First-principles data

RbGeAt3 (space group No. 11)
functional: r2SCAN+rVV10
formation energy: -0.7 eV per atom

Sr2CaZn (space group Imm2)
functional: r2SCAN meta-GGA
formation energy: -0.1 eV per atom

ZrSc3Tl3Te8 (space group No. 166)
functional: r2SCAN+rVV10
formation energy: -1.1 eV per atom

Ga3Zn4NiSr2 (space group No. 115)
functional: r2SCAN meta-GGA
formation energy: -0.3 eV per atom

Na4O4C (space group No. 1)
functional: r2SCAN meta-GGA
formation energy: -1.7 eV per atom

Pb2AcUS6 (space group R3)
functional: r2SCAN+rVV10
formation energy: -1.4 eV per atom

Ga2CuHf (space group No. 123)
functional: r2SCAN meta-GGA
formation energy: -0.4 eV per atom

VBrCl (space group P3m1)
functional: r2SCAN+U+rVV10
formation energy: -1.4 eV per atom